Calculated properties

Task: estimate the DFT (r2SCAN) result for Sc3AsSe2 (R-3m, no. 166) (spin-orbit: if heavy).
Answer: lowest principal value of ρ_e-ph at room temperature from r2SCAN with any correction for spin-orbit interaction 25.82 uOhm cm, resistivity along the most resistive direction divided by that along the least resistive (r²SCAN, any spin-orbit correction included) 1.06, r2SCAN Ziman electron-phonon resistivity at 77 K, SOC-corrected where applicable 3.38 uOhm cm, d ln ρ_e-ph/dT at room temperature (r2SCAN, SOC-corrected where applicable) 0.374 % per K, Drude momentum relaxation time of electrons at room temperature in r2SCAN, with any spin-orbit coupling correction included 14.5 fs and r2SCAN plasma energy including any spin-orbit correction 3.55 eV

Q: What does DFT (r2SCAN) give for Co4Be17Al3 (P-4m2, no. 115)?
A: The lowest principal value of ρ_e-ph at room temperature from r2SCAN with any correction for spin-orbit interaction is 25.16 uOhm cm.

Q: What does DFT (r2SCAN) give for orthorhombic CrB (spin-orbit: if heavy)?
A: The lowest principal value of ρ_e-ph at room temperature from r2SCAN with any correction for spin-orbit interaction is 9.83 uOhm cm, the resistivity along the most resistive direction divided by that along the least resistive (r²SCAN, any spin-orbit correction included) is 2.22, the r2SCAN Ziman electron-phonon resistivity at 77 K, SOC-corrected where applicable is 0.66 uOhm cm, the d ln ρ_e-ph/dT at room temperature (r2SCAN, SOC-corrected where applicable) is 0.457 % per K, the Drude momentum relaxation time of electrons at room temperature in r2SCAN, with any spin-orbit coupling correction included is 12.2 fs and the r2SCAN plasma energy including any spin-orbit correction is 5.45 eV.

Task: estimate the DFT (r2SCAN) result for CrB-type NbB (Cmcm, no. 63) (spin-orbit: if heavy).
Answer: lowest principal value of ρ_e-ph at room temperature from r2SCAN with any correction for spin-orbit interaction 8.37 uOhm cm, resistivity along the most resistive direction divided by that along the least resistive (r²SCAN, any spin-orbit correction included) 1.53, phonon-limited electrical resistivity at 77 K from the Ziman formula 0.62 uOhm cm, d ln ρ_e-ph/dT at room temperature (r2SCAN, SOC-corrected where applicable) 0.455 % per K, Drude momentum relaxation time of electrons at room temperature in r2SCAN, with any spin-orbit coupling correction included 21.0 fs and r2SCAN plasma energy including any spin-orbit correction 4.90 eV

Q: What does DFT (r2SCAN) give for Sc2BeSi3 (P6/mmm, no. 191) (spin-orbit: if heavy)?
A: The lowest principal value of ρ_e-ph at room temperature from r2SCAN with any correction for spin-orbit interaction is 18.19 uOhm cm, the resistivity along the most resistive direction divided by that along the least resistive (r²SCAN, any spin-orbit correction included) is 1.59, the r2SCAN Ziman electron-phonon resistivity at 77 K, SOC-corrected where applicable is 1.79 uOhm cm, the d ln ρ_e-ph/dT at room temperature (r2SCAN, SOC-corrected where applicable) is 0.420 % per K, the Drude momentum relaxation time of electrons at room temperature in r2SCAN, with any spin-orbit coupling correction included is 26.8 fs and the r2SCAN plasma energy including any spin-orbit correction is 2.97 eV.

Task: estimate the DFT (r2SCAN) result for GaZr3N2 (P63/mmc, no. 194).
Answer: lowest principal value of ρ_e-ph at room temperature from r2SCAN with any correction for spin-orbit interaction 67.41 uOhm cm

Q: What does DFT (r2SCAN) give for Ca2Y3N4 (R-3m, no. 166) (spin-orbit: if heavy)?
A: The lowest principal value of ρ_e-ph at room temperature from r2SCAN with any correction for spin-orbit interaction is 8.36 uOhm cm, the resistivity along the most resistive direction divided by that along the least resistive (r²SCAN, any spin-orbit correction included) is 224.96, the r2SCAN Ziman electron-phonon resistivity at 77 K, SOC-corrected where applicable is 0.85 uOhm cm, the temperature coefficient of the phonon-limited resistivity at room temperature is 0.429 % per K, the Drude momentum relaxation time of electrons at room temperature in r2SCAN, with any spin-orbit coupling correction included is 108.8 fs and the r2SCAN plasma energy including any spin-orbit correction is 1.90 eV.

Q: What does DFT (r2SCAN) give for SrLaSe2 (P4/mmm) (spin-orbit: if heavy)?
A: The lowest principal value of ρ_e-ph at room temperature from r2SCAN with any correction for spin-orbit interaction is 20.49 uOhm cm, the resistivity along the most resistive direction divided by that along the least resistive (r²SCAN, any spin-orbit correction included) is 1.06, the r2SCAN Ziman electron-phonon resistivity at 77 K, SOC-corrected where applicable is 4.03 uOhm cm, the d ln ρ_e-ph/dT at room temperature (r2SCAN, SOC-corrected where applicable) is 0.349 % per K, the Drude momentum relaxation time of electrons at room temperature in r2SCAN, with any spin-orbit coupling correction included is 14.2 fs and the r2SCAN plasma energy including any spin-orbit correction is 4.02 eV.

Q: What does DFT (r2SCAN) give for YZr2B6 (P6/mmm, no. 191) (spin-orbit: if heavy)?
A: The lowest principal value of ρ_e-ph at room temperature from r2SCAN with any correction for spin-orbit interaction is 7.46 uOhm cm, the resistivity along the most resistive direction divided by that along the least resistive (r²SCAN, any spin-orbit correction included) is 1.24, the r2SCAN Ziman electron-phonon resistivity at 77 K, SOC-corrected where applicable is 0.42 uOhm cm, the d ln ρ_e-ph/dT at room temperature (r2SCAN, SOC-corrected where applicable) is 0.506 % per K, the Drude transport lifetime τ_tr at room temperature is 23.9 fs and the plasma energy ħω_p (r2SCAN) is 5.07 eV.

Task: estimate the DFT (r2SCAN) result for LiPd2Be15 (P3m1).
Answer: lowest principal value of ρ_e-ph at room temperature from r2SCAN with any correction for spin-orbit interaction 16.04 uOhm cm

Q: What does DFT (r2SCAN) give for Ti2ZnN MAX phase (spin-orbit: if heavy)?
A: The lowest principal value of ρ_e-ph at room temperature from r2SCAN with any correction for spin-orbit interaction is 28.37 uOhm cm, the resistivity along the most resistive direction divided by that along the least resistive (r²SCAN, any spin-orbit correction included) is 2.20, the r2SCAN Ziman electron-phonon resistivity at 77 K, SOC-corrected where applicable is 5.39 uOhm cm, the d ln ρ_e-ph/dT at room temperature (r2SCAN, SOC-corrected where applicable) is 0.384 % per K, the Drude transport lifetime τ_tr at room temperature is 10.6 fs and the plasma energy ħω_p (r2SCAN) is 3.65 eV.

Q: What does DFT (r2SCAN) give for Nb2Zn3Al3 (Pmmm, no. 47) (spin-orbit: if heavy)?
A: The lowest principal value of ρ_e-ph at room temperature from r2SCAN with any correction for spin-orbit interaction is 10.93 uOhm cm, the resistivity along the most resistive direction divided by that along the least resistive (r²SCAN, any spin-orbit correction included) is 1.12, the r2SCAN Ziman electron-phonon resistivity at 77 K, SOC-corrected where applicable is 1.25 uOhm cm, the d ln ρ_e-ph/dT at room temperature (r2SCAN, SOC-corrected where applicable) is 0.387 % per K, the Drude momentum relaxation time of electrons at room temperature in r2SCAN, with any spin-orbit coupling correction included is 16.8 fs and the r2SCAN plasma energy including any spin-orbit correction is 5.00 eV.

Q: What does DFT (r2SCAN) give for NiP2 (Pnnm, no. 58) (spin-orbit: if heavy)?
A: The lowest principal value of ρ_e-ph at room temperature from r2SCAN with any correction for spin-orbit interaction is 15.42 uOhm cm, the resistivity along the most resistive direction divided by that along the least resistive (r²SCAN, any spin-orbit correction included) is 1.36, the r2SCAN Ziman electron-phonon resistivity at 77 K, SOC-corrected where applicable is 1.42 uOhm cm, the d ln ρ_e-ph/dT at room temperature (r2SCAN, SOC-corrected where applicable) is 0.429 % per K, the Drude momentum relaxation time of electrons at room temperature in r2SCAN, with any spin-orbit coupling correction included is 41.3 fs and the r2SCAN plasma energy including any spin-orbit correction is 2.58 eV.

Q: What does DFT (r2SCAN) give for YNbB4 (P6/mmm)?
A: The lowest principal value of ρ_e-ph at room temperature from r2SCAN with any correction for spin-orbit interaction is 18.13 uOhm cm.

Task: estimate the DFT (r2SCAN) result for Sc4N3 (C2/m, no. 12) (spin-orbit: if heavy).
Answer: lowest principal value of ρ_e-ph at room temperature from r2SCAN with any correction for spin-orbit interaction 14.06 uOhm cm, resistivity along the most resistive direction divided by that along the least resistive (r²SCAN, any spin-orbit correction included) 2.26, phonon-limited electrical resistivity at 77 K from the Ziman formula 0.76 uOhm cm, d ln ρ_e-ph/dT at room temperature (r2SCAN, SOC-corrected where applicable) 0.494 % per K, Drude momentum relaxation time of electrons at room temperature in r2SCAN, with any spin-orbit coupling correction included 22.5 fs and r2SCAN plasma energy including any spin-orbit correction 3.31 eV

Q: What does DFT (r2SCAN) give for Mo10Si5P (I422, no. 97)?
A: The lowest principal value of ρ_e-ph at room temperature from r2SCAN with any correction for spin-orbit interaction is 62.51 uOhm cm.

Task: estimate the DFT (r2SCAN) result for Pd5CuZn3 (P-31m, no. 162) (spin-orbit: if heavy).
Answer: lowest principal value of ρ_e-ph at room temperature from r2SCAN with any correction for spin-orbit interaction 5.67 uOhm cm, resistivity along the most resistive direction divided by that along the least resistive (r²SCAN, any spin-orbit correction included) 1.42, r2SCAN Ziman electron-phonon resistivity at 77 K, SOC-corrected where applicable 1.18 uOhm cm, d ln ρ_e-ph/dT at room temperature (r2SCAN, SOC-corrected where applicable) 0.351 % per K, Drude transport lifetime τ_tr at room temperature 33.9 fs and plasma energy ħω_p (r2SCAN) 4.79 eV

Q: What does DFT (r2SCAN) give for Cu3Ge (P63cm, no. 185)?
A: The lowest principal value of ρ_e-ph at room temperature from r2SCAN with any correction for spin-orbit interaction is 16.64 uOhm cm.

Task: estimate the DFT (r2SCAN) result for CaRhH3 (Pm-3m) (spin-orbit: if heavy).
Answer: lowest principal value of ρ_e-ph at room temperature from r2SCAN with any correction for spin-orbit interaction 1.93 uOhm cm, resistivity along the most resistive direction divided by that along the least resistive (r²SCAN, any spin-orbit correction included) 1.00, r2SCAN Ziman electron-phonon resistivity at 77 K, SOC-corrected where applicable 0.14 uOhm cm, d ln ρ_e-ph/dT at room temperature (r2SCAN, SOC-corrected where applicable) 0.717 % per K, Drude momentum relaxation time of electrons at room temperature in r2SCAN, with any spin-orbit coupling correction included 66.3 fs and r2SCAN plasma energy including any spin-orbit correction 6.19 eV

Q: What does DFT (r2SCAN) give for Ti2CN (R-3m, no. 166) (spin-orbit: if heavy)?
A: The lowest principal value of ρ_e-ph at room temperature from r2SCAN with any correction for spin-orbit interaction is 12.73 uOhm cm, the resistivity along the most resistive direction divided by that along the least resistive (r²SCAN, any spin-orbit correction included) is 1.06, the r2SCAN Ziman electron-phonon resistivity at 77 K, SOC-corrected where applicable is 0.59 uOhm cm, the d ln ρ_e-ph/dT at room temperature (r2SCAN, SOC-corrected where applicable) is 0.498 % per K, the Drude momentum relaxation time of electrons at room temperature in r2SCAN, with any spin-orbit coupling correction included is 9.4 fs and the r2SCAN plasma energy including any spin-orbit correction is 6.33 eV.

Task: estimate the DFT (r2SCAN) result for Ti2Ge2N5 (P-3m1, no. 164) (spin-orbit: if heavy).
Answer: lowest principal value of ρ_e-ph at room temperature from r2SCAN with any correction for spin-orbit interaction 72.00 uOhm cm, resistivity along the most resistive direction divided by that along the least resistive (r²SCAN, any spin-orbit correction included) 352.82, r2SCAN Ziman electron-phonon resistivity at 77 K, SOC-corrected where applicable 9.42 uOhm cm, temperature coefficient of the phonon-limited resistivity at room temperature 0.425 % per K, Drude momentum relaxation time of electrons at room temperature in r2SCAN, with any spin-orbit coupling correction included 5.4 fs and r2SCAN plasma energy including any spin-orbit correction 2.90 eV

Task: estimate the DFT (r2SCAN) result for LiNiAl4As2 (R-3m) (spin-orbit: if heavy).
Answer: lowest principal value of ρ_e-ph at room temperature from r2SCAN with any correction for spin-orbit interaction 16.78 uOhm cm, resistivity along the most resistive direction divided by that along the least resistive (r²SCAN, any spin-orbit correction included) 6.33, r2SCAN Ziman electron-phonon resistivity at 77 K, SOC-corrected where applicable 2.46 uOhm cm, d ln ρ_e-ph/dT at room temperature (r2SCAN, SOC-corrected where applicable) 0.402 % per K, Drude momentum relaxation time of electrons at room temperature in r2SCAN, with any spin-orbit coupling correction included 20.7 fs and r2SCAN plasma energy including any spin-orbit correction 3.19 eV

Q: What does DFT (r2SCAN) give for WC-type MoP (spin-orbit: if heavy)?
A: The lowest principal value of ρ_e-ph at room temperature from r2SCAN with any correction for spin-orbit interaction is 9.09 uOhm cm, the resistivity along the most resistive direction divided by that along the least resistive (r²SCAN, any spin-orbit correction included) is 1.38, the r2SCAN Ziman electron-phonon resistivity at 77 K, SOC-corrected where applicable is 0.96 uOhm cm, the d ln ρ_e-ph/dT at room temperature (r2SCAN, SOC-corrected where applicable) is 0.411 % per K, the Drude momentum relaxation time of electrons at room temperature in r2SCAN, with any spin-orbit coupling correction included is 14.5 fs and the r2SCAN plasma energy including any spin-orbit correction is 5.51 eV.